* Mo2C (101) (Pbcn) on a BAs (111)B (F-43m) substrate, fit 2: r²SCAN+rVV10 (remark: this method failed a lab check: work of separation) work of separation 3.83 J/m²
* P-3m1 ZrS2(0001) on P-3m1 Ba5Nb4O15(0001): r²SCAN+rVV10 work of separation 0.305 J/m², shortest distance across 3.21 Å, interface dipole 0.336 eV
* Fm-3m SrO(100) on F-43m CdTe(110): r²SCAN+rVV10 work of separation 0.386 J/m², shortest distance across 2.22 Å, interface dipole -1.67 eV
* PtCoO2 (11-20) (R-3m) on a ZnSb2O6 (100) (P4_2/mnm) substrate: r²SCAN+rVV10 (remark: this method failed a lab check: work of separation) work of separation 1.40 J/m²
* P3121 AlPO4(0001) on Pnma LaBO3(100): r²SCAN+rVV10 work of separation 2.06 J/m², shortest distance across 1.83 Å, interface dipole 3.73 eV
* HfO2 (100) (Pca2_1) on a ZnGa2S4 (100) (I-4) substrate: r²SCAN+rVV10 work of separation 1.26 J/m², shortest distance across 1.79 Å, interface dipole -0.781 eV
* Ir (001) deposited on Hf-ended SrHfO3 (010): r²SCAN+rVV10 (remark: this method failed a lab check: a work of adhesion's change between two substrates) work of separation 1.83 J/m², work of adhesion (at most twice the metal's surface energy) 1.83 J/m², contact angle 119 degrees
* KMgF3 (100) (Pm-3m) on a LaAlO3 (110) (Pm-3m) substrate: r²SCAN+rVV10 work of separation 0.846 J/m², shortest distance across 2.09 Å, interface dipole -0.293 eV
* CaCO3 (10-14) (R-3c) on a Ca3BN3 (110) (P4/mmm) substrate: r²SCAN+rVV10 work of separation 0.904 J/m², shortest distance across 2.29 Å, interface dipole 0.836 eV
* SiO2 (001) (P4_12_12) on a ZrO2 (100) (Pca2_1) substrate: r²SCAN+rVV10 work of separation 3.12 J/m², shortest distance across 1.64 Å, interface dipole 1.41 eV
* AlSb (110) (F-43m) on a BaHBr (001) (P4/nmm) substrate: r²SCAN+rVV10 work of separation 0.166 J/m², shortest distance across 3.63 Å, interface dipole -0.160 eV
* TiSe2 (0001) (P-3m1) on a Ho (0001) (P6_3/mmc) substrate, fit 2: r²SCAN+rVV10 work of separation 2.43 J/m², shortest distance across 2.71 Å, contact potential 2.22 eV
* Fd-3m Si(100) on P42/nmc HfO2(100), fit 2: r²SCAN+rVV10 work of separation 1.57 J/m², shortest distance across 1.66 Å, interface dipole 1.91 eV
* BeO (10-10) (P6_3mc) on a KHoS2 (10-14) (R-3m) substrate: r²SCAN+rVV10 work of separation 1.17 J/m², shortest distance across 2.28 Å, interface dipole 0.797 eV
* Lu2O3 (100) (Ia-3) on a Zr3GeO8 (001) (I-42m) substrate: r²SCAN+rVV10 work of separation 2.05 J/m², shortest distance across 2.13 Å, interface dipole -0.166 eV
* Ta2Se3 (10-1) (P2_1/m) on a Ba3MgNb2O9 (11-20) (P-3m1) substrate: r²SCAN+rVV10 (remark: this method failed a lab check: work of separation) work of separation 1.03 J/m²
* CdS (10-10) (P6_3mc) on a Cu2HgSiSe4 (010) (Pmn2_1) substrate: r²SCAN+rVV10 work of separation 0.820 J/m², shortest distance across 2.25 Å, interface dipole 0.511 eV
* Fm-3m Pt(100) on P42/nmc ZrO2(001), fit 2: r²SCAN+rVV10 (remark: this method failed a lab check: work of separation) work of separation 1.50 J/m²
* P63/mmc Ti2AlC(0001) on P42/mnm ZnSb2O6(101): r²SCAN+rVV10 (remark: this method failed a lab check: work of separation) work of separation 5.14 J/m²
* Mo (110) (Im-3m) on an Os (10-10) (P6_3/mmc) substrate: r²SCAN+rVV10 work of separation 6.12 J/m², shortest distance across 2.42 Å, contact potential -0.434 eV
* SrO (100) (Fm-3m) on a ZnP2 (001) (P4_32_12) substrate, fit 2: r²SCAN+rVV10 work of separation 0.567 J/m², shortest distance across 1.94 Å, interface dipole -1.76 eV
* Im-3m Mo(110) on C2/m CuAl(11-2): r²SCAN+rVV10 work of separation 3.92 J/m², shortest distance across 2.46 Å, contact potential 0.448 eV
* CdBr2 (0001) (P6_3mc) [4H polytype] on a CdCl2 (0001) (R-3m) substrate: r²SCAN+rVV10 work of separation 0.215 J/m², shortest distance across 3.79 Å, interface dipole 0.0693 eV
* Li2ZrF6 (10-10) (P-31m) on an AlF3 (10-14) (R-3c) substrate, fit 2: r²SCAN+rVV10 work of separation 0.845 J/m², shortest distance across 1.72 Å, interface dipole -4.12 eV
* ZnF2 (110) (P4_2/mnm) on a HfS2 (0001) (P-3m1) substrate, fit 2: r²SCAN+rVV10 work of separation 0.255 J/m², shortest distance across 2.94 Å, interface dipole 0.219 eV
* ZrO2 (100) (P4_2/nmc) on an InSe (0001) (R3m) substrate, fit 2: r²SCAN+rVV10 work of separation 0.479 J/m², shortest distance across 3.04 Å, interface dipole 0.227 eV
* CdO (100) (Fm-3m) on a Ga2AsP (100) (P-4m2) [zincblende (110)] substrate: r²SCAN+rVV10 work of separation 0.883 J/m², shortest distance across 1.90 Å, interface dipole -1.36 eV
* Pnma BiCuS2(001) on Pnma CuSbS2(001): r²SCAN+rVV10 work of separation 0.835 J/m², shortest distance across 2.27 Å, interface dipole -0.0520 eV
* SrTiO3 (100) (Pm-3m) on a CaSnO3 (010) (Pnma) substrate: r²SCAN+rVV10 work of separation 2.93 J/m², shortest distance across 1.93 Å, interface dipole 1.65 eV
* I4/mmm In(001) on R-3m CsICl2(12-32): r²SCAN+rVV10 (remark: this method failed a lab check: work of separation) work of separation 0.763 J/m²
* Li2Se (110) (Fm-3m) on a Ge (110) (Fd-3m) substrate, fit 2: r²SCAN+rVV10 work of separation 1.08 J/m², shortest distance across 2.54 Å, interface dipole -1.48 eV
* TiC (100) (Fm-3m) on a GaSb (100) (F-43m) substrate: r²SCAN+rVV10 (remark: this method failed a lab check: work of separation) work of separation 1.09 J/m²